DFT results

A Zn atom (bonded to 4 O; 2.72 Å from the defect) at interstitial H (charge +1; as a hydroxyl; nearest metals In at 2.5 Å, In at 2.7 Å, In at 2.7 Å, Zn at 2.7 Å and Ga at 2.7 Å) in non-crystalline InGaZnO₄ formed by cooling at 3 kelvin per picosecond was studied in DFT (r2SCAN) (remark: not checked against measurements; a learned potential made the glass; without the cell's charged background, about 0.2 eV higher per unit of positive charge; with the core hole its sign may differ), where its Zn 1s binding energy shift in the initial-state approximation, relative to the Zn mean in the pristine film equals 0.41 eV and its Zn 1s binding energy shift in the initial-state approximation, relative to the same atom without the defect equals 0.15 eV.